Relaxed structures from a DFT study of these cases:
- HfCl4 adsorbed on a full inhibitor layer of aniline (bound by aniline + OH* → C6H6N* + H2O; 3.3 per nm²) on hydroxylated hexagonal La2O3(0001), with 10.0 OH per nm²
- the reaction [C6H6N]* + HfCl4 → Cl* + [C6H6N]HfCl3 at a full inhibitor layer of aniline (bound by aniline + OH* → C6H6N* + H2O; 3.3 per nm²) on hydroxylated hexagonal La2O3(0001), with 10.0 OH per nm²
- the reaction HfCl4 → HfCl3* + Cl* at a full inhibitor layer of aniline (bound by aniline + OH* → C6H6N* + H2O; 3.3 per nm²) on hydroxylated hexagonal La2O3(0001), with 10.0 OH per nm²
- the reaction O-H* + HfCl4 → O-HfCl3* + HCl at a full inhibitor layer of aniline (bound by aniline + OH* → C6H6N* + H2O; 3.3 per nm²) on hydroxylated hexagonal La2O3(0001), with 10.0 OH per nm²
- HfCl4 adsorbed on a full inhibitor layer of aniline (bound by aniline + OH* → C6H6N* + H2O; 3.3 per nm²), less one molecule per cell, on hydroxylated hexagonal La2O3(0001), with 10.0 OH per nm²
- the reaction HfCl4 → HfCl3* + Cl* at a full inhibitor layer of aniline (bound by aniline + OH* → C6H6N* + H2O; 3.3 per nm²), less one molecule per cell, on hydroxylated hexagonal La2O3(0001), with 10.0 OH per nm²
- the reaction [C6H6N]* + HfCl4 → Cl* + [C6H6N]HfCl3 at a full inhibitor layer of aniline (bound by aniline + OH* → C6H6N* + H2O; 3.3 per nm²), less one molecule per cell, on hydroxylated hexagonal La2O3(0001), with 10.0 OH per nm²
- the reaction O-H* + HfCl4 → O-HfCl3* + HCl at a full inhibitor layer of aniline (bound by aniline + OH* → C6H6N* + H2O; 3.3 per nm²), less one molecule per cell, on hydroxylated hexagonal La2O3(0001), with 10.0 OH per nm²

They can include metastable forms and reference structures, such as a clean host or a free molecule. Learned potentials proposed many of the starting structures, and made any amorphous part.

A slab (C12ClH21La36N2O57), relaxed in r2SCAN+rVV10 with the first 45 atoms held:
129
Lattice="11.7859 0 0 -5.893 10.2069 0 0 0 30" pbc="T T F"
O 1.963 1.134 6
O 5.891 1.134 6
O 9.82 1.134 6
O -0.001 4.536 6
O 3.927 4.536 6
O 7.856 4.536 6
O -1.966 7.938 6
O 1.963 7.938 6
O 5.891 7.938 6
La -0.001 2.267 6.603
La 3.928 2.267 6.603
La 7.856 2.267 6.603
La -1.965 5.67 6.603
La 1.963 5.67 6.603
La 5.892 5.67 6.603
La -3.93 9.072 6.603
La -0.001 9.072 6.603
La 3.928 9.072 6.603
O 3.926 0 8.106
O 7.855 0 8.106
O 11.784 0 8.106
O 1.962 3.402 8.106
O 5.891 3.402 8.106
O 9.82 3.402 8.106
O -0.002 6.805 8.106
O 3.926 6.805 8.106
O 7.855 6.805 8.106
La 1.96 1.131 9.585
La 5.888 1.131 9.585
La 9.817 1.131 9.585
La -0.005 4.533 9.585
La 3.924 4.533 9.585
La 7.853 4.533 9.585
La -1.969 7.936 9.585
La 1.96 7.936 9.585
La 5.888 7.936 9.585
O -0.004 2.265 10.241
O 3.924 2.265 10.241
O 7.853 2.265 10.241
O -1.968 5.668 10.241
O 1.96 5.668 10.241
O 5.889 5.668 10.241
O -3.933 9.07 10.241
O -0.004 9.07 10.241
O 3.924 9.07 10.241
O 5.88 1.056 12.011
O 1.885 1.158 12.034
O 9.888 1.168 12.043
O 5.888 7.927 11.957
O 3.965 4.574 12.095
O 7.793 4.561 12.091
O -1.901 7.883 12.114
O 1.929 7.927 12.132
O -0.001 4.553 12.26
La 3.89 2.224 12.666
La 7.864 2.208 12.69
La -2.051 5.637 12.74
La 5.884 5.768 12.712
La -3.958 9.068 12.727
La -0.009 9.092 12.674
La 3.994 9.106 12.745
La -0.004 2.237 12.827
La 2.04 5.661 12.75
O 5.837 2.813 14.181
O 4.036 7.207 14.248
O 6.045 9.887 14.167
O 3.672 0.179 14.34
O 2.433 3.203 14.312
O 9.252 3.239 14.321
O -4.016 7.098 14.295
O 8.108 0.279 14.462
H 5.873 3.674 14.672
O -1.639 5.867 15.126
O 1.717 5.868 15.135
O 0.024 8.755 15.055
O 5.862 5.197 15.236
O -0.048 2.317 15.453
La 1.961 1.202 15.664
La 8.099 4.705 15.741
La 5.88 7.757 15.68
La 5.833 0.859 15.754
La 3.68 4.636 15.797
La 9.631 1.447 15.936
La 2.085 8.036 15.932
La -1.96 8.009 15.963
La 0.017 4.631 16.163
O 4.294 9.373 16.624
O 4.035 2.368 16.654
O 7.395 2.503 16.655
O -4.138 9.222 16.685
O 3.897 6.637 17.211
O 0.032 6.944 17.245
O -1.929 3.682 17.294
O -1.329 9.85 17.448
H 3.975 9.135 17.501
H 4.008 2.274 17.616
H 7.377 2.502 17.623
H -4.077 9.065 17.634
N 1.878 4.177 17.934
N 1.666 9.705 17.884
H 0.323 2.045 17.996
Cl 7.799 6.513 17.965
H 0.669 9.497 18.003
H 9.57 3.644 18.214
H 4.071 6.709 18.153
H 0.045 7.091 18.195
H -1.865 10.151 18.189
H 2.392 4.971 18.315
C 1.217 1.953 18.61
C 2.072 3.081 18.723
H 10.033 0.239 18.762
C 7.868 0.482 18.788
C 9.203 0.842 19.114
H 5.824 1.006 19.236
H -5.161 10.176 19.247
C 1.436 0.792 19.342
C 6.861 1.267 19.421
C 3.139 2.956 19.652
H 3.804 3.805 19.794
C 9.495 1.919 19.946
C 2.515 0.68 20.212
H 10.535 2.139 20.166
C 7.165 2.349 20.228
C 3.35 1.789 20.369
C 8.489 2.707 20.49
H 6.356 2.927 20.663
H -3.213 9.982 20.783
H 4.179 1.739 21.067
H 8.723 3.553 21.123
